{"formula": "Rh5Pd3P4 (rhodium palladium phosphide)", "sg": "P-43m, no. 215", "xc": "r²SCAN", "computed band gap [eV]": 0.00}
{"formula": "KTlTeCl6", "sg": "P312, no. 149", "case": "start: HSE06", "xc": "GW (G0W0 from HSE06)", "computed band gap [eV]": 4.16}